DFT results

According to r2SCAN+rVV10, the reaction O-Sn(NMe2)3* + H2O → O-Sn(NMe2)2(OH)* + HNMe2 (co-reactant's ligand exchange; following O-H* + Sn(NMe2)4 → O-Sn(NMe2)3* + HNMe2; the grafted Sn is bonded to one O of the surface) on α-cristobalite SiO2(101) with 4.9 Q3 silanols (single Si-OH) per nm² (in-plane supercell area 1.63 nm²) has a lower bound on ν_imag at the transition state of 428 cm-1.